{"compound": "reaction Rh(chd)* + O* → Rh* + cyclo[CH(O)CH2CH2CHCHCH]* on Rh(111)", "system": "chd: 1,3-cyclohexadiene", "method": "rev-vdW-DF2", "remark": "this method missed its lab check; the saddle is only one stage's, and another may be higher; DFT didn't follow the whole path", "activation barrier with respect to the separately adsorbed reactants [eV]": 1.71}
{"compound": "the reaction H2O* → OH* + H* on Ru(10-15) precovered with 8.9 O per nm²", "system": "1.35 nm² cell", "method": "optB88-vdW//rev-vdW-DF2", "remark": "the same calculation in rev-vdW-DF2 missed its lab check on clean surfaces' barriers; the layer rearranges into a higher form than its reference, and a lower one may exist; the search may have missed a lower arrangement of the layer", "reaction barrier measured from the adsorbed reactant [eV]": 1.55, "reverse barrier referenced to the products adsorbed separately [eV]": 0.96, "apparent activation barrier, referenced to the gas-phase reactant [eV]": 0.51, "ΔΔE_TS (covered − clean, each vs. gas phase) [eV]": 0.79}
{"compound": "clean Ge(111)-2×2 with adatoms", "system": "reaction SiHCl3(g) → SiHCl2* + Cl* (dissociative adsorption; SiHCl2 goes to the Ge adatom and Cl to the Ge rest atom) at an adatom and the nearest rest atom (bare Ge and bare Ge), 1.66 nm² cell", "method": "RPBE//r2SCAN+rVV10", "remark": "not checked against measurements", "adsorption energy before reaction, E(adsorbed) − E(separated) [eV]": 0.29, "reaction energy relative to the separated reactants [eV]": -0.19}
{"compound": "4H-SiC (P63mc) with As on 2.08% of the C sites (1.0×10²¹ cm⁻³)", "system": "periodic array of neutral dopants, site beside 4 Si (hexagonal), at the undoped r2SCAN lattice, site symmetry 3m", "method": "r²SCAN", "remark": "the same calculation in HSE06 missed its lab check; another form is close in energy, and other methods may prefer it", "Δm*_opt/m*_opt due to SOC (rigid-band undoped host, same electron count) [%]": 0.0}
{"compound": "model Mo native-oxide surface (amorphous MoO3, 4.1 OH sites/nm²) with respect to amorphous SiO2 (4.1 OH sites/nm²)", "system": "initial uptake of HfCl4 after the inhibitor 3-hexyne (100 Pa; a layer with a one-molecule gap in each cell wherever it stays), P_prec = 10 Pa", "method": "transition-state theory on HSE06-D3(BJ)//r2SCAN+rVV10 (no better than guessing on published processes)", "remark": "r2SCAN+rVV10 missed its lab check on sticking probabilities; first steps on ideal surfaces, not a film's selectivity; one patch of a glass that a learned potential made; the slab has a lower form; this approach missed its lab check on selectivity; uptake on oxidised Mo is rough", "orders of magnitude in uptake-rate ratio, oxidized Mo over SiO2, at 150 °C": -0.2, "orders of magnitude in uptake-rate ratio, oxidized Mo over SiO2, at 250 °C": -0.4, "orders of magnitude in uptake-rate ratio, oxidized Mo over SiO2, at 350 °C": -0.7}
{"compound": "interstitial O in amorphous In-Zn oxide (In:Zn = 2:1)", "system": "charge -1, with O bonded to Zn at 2.00 Å, In at 2.17 Å, In at 2.46 Å", "method": "r²SCAN", "remark": "a learned potential made the glass", "net atomic charge of that O from Bader analysis [e]": -0.89}
{"compound": "gas-phase abstraction Ni(tmeda)Cl2 + OH → Ni(CH3N(CH3)CH2CHN(CH3)CH3)Cl2 + H2O", "system": "tmeda: tetramethylethylenediamine", "method": "r2SCAN-D4//ωB97X-D3(BJ)", "remark": "the same calculation in ωB97M-V missed its lab check on transition metals' reaction enthalpies; spin-contaminated", "ΔH_rxn at 298 K [kJ mol⁻¹]": -150.7}
{"compound": "substitutional Ti on Ru sites at the Σ3 (112)[1-10] STGB in CsCl-structured RuAl", "system": "solute coverage 1.15 atoms/nm²", "method": "PBEsol + Landauer transport", "remark": "the same calculation in r2SCAN missed its lab check on pure metals' clean boundaries; may not be converged", "added area-specific resistance vs. the undoped boundary [fΩ m²]": 0.225, "Sharvin-corrected specific resistance [fΩ m²]": 0.847, "⟨R⟩, average electron reflection probability [%]": 53.6, "Landauer conductance divided by cross-sectional area [×10¹⁵ S/m²]": 0.6331}
{"compound": "a-InGaZnO4 obtained at a quenching rate of 270 K ps⁻¹", "system": "O atom (neighbours Ga at 1.89 Å (which has 4 O), In at 2.22 Å (5 O), In at 2.22 Å (6 O), In at 2.27 Å (5 O); 2.71 Å from the defect) at an O vacancy (charge +1; the missing O was bonded to 2 In and 2 Zn; nearest metals Zn at 1.8 Å, In at 2.0 Å, Zn at 2.1 Å, In at 2.4 Å and Ga at 3.4 Å)", "method": "r²SCAN", "remark": "a learned potential made the glass; it may ionize in a larger cell; this form is never the stable one in HSE06", "s-channel spin population in the atom's projector augmented-wave sphere [electrons]": 0.007, "p component of the local spin magnetization in the PAW sphere [electrons]": 0.035}
{"compound": "O vacancy (V_O) in an MIM stack of monoclinic ZrO2(010) with TiN(001) electrodes, 5.5 more O atoms/nm²", "system": "in monoclinic ZrO2, 9.4 Å from the outermost electrode layer at interface 2, site with 3 Zr nearest neighbours, areal density 9.2×10¹³ cm⁻²", "method": "LAK", "remark": "one site in one model; a lone defect's would differ; not checked against measurements", "E_f(EF,electrode) relative to molecular O2 [eV]": 5.95, "scavenging reaction energy, this site's O to an inner N site of the electrode with the N pushed interface-ward or into the interface, negative if favorable [eV]": 5.26, "scavenging energy for moving this site's O into an existing N vacancy in the electrode (negative = favourable) [eV]": 1.23, "ΔE(O: this site → nearer interface), negative if favorable [eV]": 4.00}
{"compound": "rhombohedral YOF", "system": "substitutional As on the F site", "method": "G₀W₀@r2SCAN + r2SCAN relaxation energies", "remark": "the host's gap may be too narrow; not converged with the cell's size; not checked against measurements", "(+1/+2) level relative to the valence band maximum [eV]": 3.58, "(0/+1) level relative to the valence band maximum [eV]": 3.88, "(-1/0) level relative to the valence band maximum [eV]": 4.47, "(-2/-1) level relative to the valence band maximum [eV]": 4.82}
{"compound": "a single Rh adatom on chlorinated monoclinic HfO2(-111), with 2.3 terminal Cl and 6.9 bridging Cl per nm²", "system": "including any reaction with the surface", "method": "r2SCAN+rVV10", "remark": "this method missed its lab check; may include a change of the surface itself; it reacts with the surface, and a lower structure may well be missing", "Eb = E_slab + E_atom − E_slab+atom [eV]": 3.36}
{"compound": "the gas-phase dissociative ionization e⁻ + TaO2Br → TaOBr + O⁺ + 2 e⁻", "method": "ωB97M-V//ωB97X-D3(BJ)", "remark": "not checked against measurements; a ground state's spin is unsure", "thermochemical onset at 0 K [eV]": 20.70}
{"compound": "the third transition state in the aqueous cleavage of the Zn-O bond of Zn(OH)(H2O)2-OZn(OH)(H2O)2 (a cluster model of an oxide of In, Ga, Zn or Sn, such as IGZO or ITO) by oxalic acid", "system": "3 further explicit waters, etchant at 1 mol/L, a path on which the metal first binds the new group; at this point: Zn-O breaks", "method": "ωB97M-V/SMD//B3LYP-D4", "Wiberg bond order between the central Zn and the leaving O": 0.04, "net atomic charge of the zinc centre from intrinsic atomic orbitals [e]": 1.56, "IAO-derived partial atomic charge on the O being displaced [e]": -1.05}
{"compound": "Ni-Al compound NiAl", "space_group": "#221", "system": "sulfur trapped by the aluminum vacancy, S coordination: 8 Ni + 6 Al, incl. E_f of the Al vacancy, μ_S from S2(g), μ_Al from elemental Al", "method": "r²SCAN", "remark": "not checked against measurements", "heat of solution without zero-point correction [eV]": 2.16, "dissolution energy including zero-point vibrational energy [eV]": 2.15}
{"compound": "gas-phase reaction Bi(OEt)3 → Bi(OH)(OEt)2 + C2H4", "method": "ωB97M(2)//PBE0-D3(BJ)", "remark": "not checked against measurements", "one-step enthalpic barrier at 298 K [kJ mol⁻¹]": 251.3}
{"compound": "Σ43 (335)[1-10] symmetric tilt grain boundary in fluorite CoSi2", "method": "PBEsol", "remark": "not checked against measurements; may include another fault beside the boundary; a lower structure may exist; may depend on the cell's size", "interfacial work of separation [J/m^2]": 3.12}
{"compound": "W(OH)(ad) + H(ad) → W(ad) + H2O(ad) on W(110)", "method": "rev-vdW-DF2", "remark": "this method missed its lab check; the saddle is only one stage's, and another may be higher; DFT didn't follow the whole path", "activation barrier with respect to the separately adsorbed reactants [eV]": 1.92}
{"compound": "oxygen vacancy near the a-SiO2/a-InGaZnO4 interface", "system": "6.4 Å into the amorphous InGaZnO4 from interface 1, total charge 0, reaction: the O vacancy + H2 → 2 H on its cations", "method": "r2SCAN+rVV10", "remark": "one path at one site in one model; may include a change elsewhere in the stack; the reactants have a lower arrangement; not checked against measurements", "barrier for the forward reaction [eV]": 0.07, "energy of reaction (final minus initial state) [eV]": -1.19}
{"compound": "beta-Si3N4", "space_group": "P63/m", "system": "As on Si's site, charge -2, spin 1/2, about C1 symmetry", "method": "HSE06", "remark": "this charge is never the stable one", "total net spin on arsenic atoms [electrons]": 0.57, "total net spin on nitrogen atoms [electrons]": 0.34, "total net spin on silicon atoms [electrons]": 0.09}
{"compound": "isolated Bi adatom on an unsupported 1T-HfSe2 monolayer", "method": "r2SCAN+rVV10", "remark": "such values missed their lab check", "(+1/+2) level relative to the valence band maximum [eV]": -0.02, "(+1/+2) level's depth below the conduction band minimum [eV]": 0.98, "CTL (+2/+1) w.r.t. vacuum [eV]": -5.92, "(0/+1) level relative to the valence band maximum [eV]": 0.71, "(0/+1) level's depth below the conduction band minimum [eV]": 0.24, "CTL (+1/0) w.r.t. vacuum [eV]": -5.18}
{"compound": "the gas-phase reaction SnMe3(OiPr) → SnMe3 + OiPr", "method": "a collision-limit estimate on ωB97M-V//PBE0-D3(BJ)", "remark": "not checked against measurements", "log10 of the upper-bound first-order rate constant (s⁻¹) in the high-pressure limit at 200 °C": -19.3, "log10 of the upper-bound first-order rate constant (s⁻¹) in the high-pressure limit at 300 °C": -12.5, "log10 of the upper-bound first-order rate constant (s⁻¹) in the high-pressure limit at 400 °C": -7.8}
{"compound": "gaseous FeCl(CO)4", "system": "name: tetracarbonylchloroiron", "method": "PBE0-D3(BJ)//ωB97X-D3(BJ)", "remark": "not checked against measurements; the double hybrid and the other functionals disagree", "electron affinity (vertical) [eV]": 1.69, "electron affinity E(optimized neutral) − E(optimized anion) [eV]": 2.48, "negative-ion vertical detachment energy [eV]": 3.36}
{"compound": "the gas-phase reaction SiH2(NHtBu)2 → SiH2(NH2)(NHtBu) + Me2C=CH2", "method": "transition-state theory on PBE0-D3(BJ)", "remark": "not checked against measurements", "log10 k_uni (s⁻¹) in the high-pressure limit at 200 °C": -19.6, "log10 k_uni (s⁻¹) in the high-pressure limit at 300 °C": -13.9, "log10 k_uni (s⁻¹) in the high-pressure limit at 400 °C": -9.8}